Simulation summary

HISS run on COSe (R3m), at 1 GPa finished: theoretical E_g = 5.4 eV
HSE06 run on MgZn₃Se₄ (P4̄3m), at the lattice parameters of MgZn₃Po₄ finished: theoretical E_g = 1.3 eV
HSE06 run on Mg₃Zn₃S₄Se₂ (P3m1), [11̄00] axis strained uniaxially by +1% finished: theoretical E_g = 3.0 eV
HSE06 run on MgGe₂ (R3̄m) finished: theoretical E_g = 0.0 eV
HSE06@PBE run on beta-SnSe, [001] axis strained uniaxially by -1% finished: theoretical E_g = 0.4 eV; vs expt.: SnSe (Pnma): band gap 0.92 eV (single crystal, grown by chemical vapour transport)
LDA run on Ge6H16O4P2 (P-1) finished: theoretical E_g = 2.8 eV
rev-vdW-DF2 run on SnGeO₃ (R3̄), [112̄0] axis strained uniaxially by +2% finished: theoretical E_g = 2.3 eV
B3LYP run on Cd₂Mg₆S₅Te₃ (P3m1), +0.5% biaxial strain parallel to (0001) finished: theoretical E_g = 1.8 eV
revPBE0 run on PbCdZn2Se4 (P3m1) finished: theoretical E_g = 2.5 eV
LDA run on MgAg₂SiTe₄ (I4̄2m), [110] axis strained uniaxially by -0.5% finished: theoretical E_g = 0.5 eV
HSE06 run on Mg2Pb5S5Se2 (Cm), on the lattice of Mg2Cd5S5Se2 finished: theoretical E_g = 1.3 eV
MS1 run on Hf₂Ti₂SnS₁₀ (C2/m), +2.4% biaxial strain parallel to (100) finished: theoretical E_g = 0.8 eV
HSE06 run on BaLa₂MgS₅ (I4/mcm), +2% [110] uniaxial strain, lateral dimensions fixed finished: theoretical E_g = 2.4 eV
HSE06 run on CaAgBi (P6₃mc) finished: theoretical E_g = 0.2 eV
v2-sregTM run on SrCu₂O₃ (Pmmn), +0.8% biaxial strain parallel to (010) finished: theoretical E_g = 0.0 eV
r2SCAN run on Al2GaP2As (I4mm), +0.5% biaxial strain in the (110) plane finished: theoretical E_g = 0.0 eV
HISS run on Pt₇Co (Fm3̄m) finished: theoretical E_g = 0.0 eV
SG4 run on LiZrNiIn (F4̄3m) finished: theoretical E_g = 0.7 eV
PBEsol run on RuCo4NiPt2 (R-3m) finished: theoretical E_g = 0.0 eV
HSEsol run on HfZrSe₂Te₂ (P3̄m1), +1% biaxial strain parallel to (0001) finished: theoretical E_g = 0.3 eV
HSE06 run on stannite-type Cu₂HgSnSe₄, biaxially strained by +2% in the (001) plane, cell otherwise fixed finished: theoretical E_g = 0.2 eV; vs expt.: unstrained Cu2HgSnSe4 (tetragonal, I-42m): band gap 0.17 eV
PBEsol run on Ag2CoSnS4 (I-4), +0.5% biaxial strain in the (001) plane (remark: doubtful: the gap is so narrow that the bands may be crossed or inverted) finished: theoretical E_g = 0.1 eV
r2SCAN-L run on Lu₄PdPtAl₂ (Pmm2) finished: theoretical E_g = 0.0 eV
HSE06 run on ZnSnS (Cmcm), under 1 GPa pressure finished: theoretical E_g = 0.0 eV
PBEsol run on Ba2IrNiZn6 (R-3m), -1% uniaxial strain along [1-100] finished: theoretical E_g = 0.0 eV
sX-LDA run on Pb2SnS3 (Pmmn) finished: theoretical E_g = 0.9 eV
r2SCANh run on NOCl (Pnma), under 2 GPa pressure (remark: doubtful: the step to a band edge, which was taken from another method's bands, may not hold here) finished: theoretical E_g = 2.6 eV
r2SCAN run on BaLiBi (P6₃/mmc), shear strain of +5.4% between the [0001] and [11̄00] directions finished: theoretical E_g = 0.9 eV
AM05 run on PbMg2SeTe2 (P3m1), at 2 GPa finished: theoretical E_g = 0.7 eV
evGW0@r2SCAN run on CSe₂ (Pnma) finished: theoretical E_g = 4.2 eV
r2SCAN run on Ti4NO (I41md) finished: theoretical E_g = 0.0 eV
PBEsol run on Ba2YAgO4 (P4/mmm), at 10 GPa finished: theoretical E_g = 1.5 eV